First-principles data

Crystal, Space group, Case, Functional, Result
monoclinic Mg3Te2Se, No. 9, (33-1) surface plane, DFT (r2SCAN), surface energy 0.42 J/m²
orthorhombic BiTaO4, -, -, DFT (r2SCAN), energy of the cheapest swap of two unlike atoms 2.63 eV
monoclinic Sn2Te5, No. 12, -, rev-vdW-DF2, volume 34.5 Å³ per atom
Ba7Sr8VO4(O2)14, P1, -, r2SCAN0, volume 15.5 Å³ per atom